| Formula | System | Functional | Remark | (+1/0) charge transition level above the VBM of 4H-SiC [eV] |
|---|---|---|---|---|
| O vacancy near the interface of SiO2 with the polar basal-plane faces of 4H-SiC, model 3 | 5.2 Å into the amorphous SiO2 from interface 2, the C face, (000-1), of 4H-SiC against SiO2, at a site bonded to 2 Si | DFT-r2SCAN | one site in one model; one charge is only metastable; the same calculation in HSE06 missed its lab check | -0.29 |